Calculated properties

AuAg2 (C2/m) by r²SCAN → smallest first-neighbour distance of silver 2.876 angstrom, longest Ag bond length in the first coordination shell 2.945 angstrom
Mg3Pd6Ag2Au (C2/m) by r²SCAN → smallest first-neighbour distance of silver 2.758 angstrom, longest Ag bond length in the first coordination shell 2.954 angstrom